According to r2SCAN+rVV10, a free-standing (001) film of 6 cation layers cut from polar orthorhombic (Pca21) Hf0.5Zr0.5O2 (polar axis c, Hf and Zr in alternate planes, 1×2 cell, with 2 × (OH⁻ added on the positive face and H⁺ added on the negative face), doped with 1 N for O and 1 F for O per 53 Å² cell, dopants in the outermost cation layer at the polarization's positive face) (remark: not checked against measurements; includes a lasting rearrangement of the host) has a N solution energy with HF and NH3 as sources and H2O as sink of 0.159 eV per N.

According to PBEsol on r2SCAN+rVV10 geometries, a free-standing (001) film of 6 cation layers cut from polar orthorhombic (Pca21) ZrO2 (polar axis c, 1×2 cell, with 2 × (OH⁻ added on the positive face and H⁺ added on the negative face), doped with 1 N for O and 1 F for O per 53 Å² cell, dopants in the outermost cation layer at the polarization's positive face) (remark: not checked against measurements; includes a lasting rearrangement of the host) has a N solution energy with HF and NH3 as sources and H2O as sink of 0.197 eV per N.

According to one-shot HSE06 on r2SCAN+rVV10 orbitals and geometries, a free-standing α-Al2O3(0001) thin film (corundum, R-3c, 7 cation layers) (indexed on a 4.8 × 4.8 × 13.0 Å cell, 2×2 cell, bare, doped with 2 N for O and 1 O vacancy per 78 Å² cell, dopants in the outermost cation layer) (remark: not checked against measurements) has a dissolution energy of N from NH3 with formation of H2O of 3.962 eV per N.

According to r2SCAN on r2SCAN+rVV10 geometries, a self-supporting (101)-cut sheet of tetragonal anatase (I41/amd) TiO2 made up of 6 layers of cations (2×1 cell, bare, doped with 1 N for O and 1 F for O per 39 Å² cell, dopants in the second cation layer) (remark: not checked against measurements) has a N solution energy with HF and NH3 as sources and H2O as sink of 1.473 eV per N and a Δ(E_vac,near − E_vac,far) on doping (faces near to and far from the dopants) of -0.18 eV.